According to GGA-PBEsol, SnSi6C [P-42m] (-1.2% biaxial strain in the (001) plane) has a mean atomic volume of 18 A^3/atom.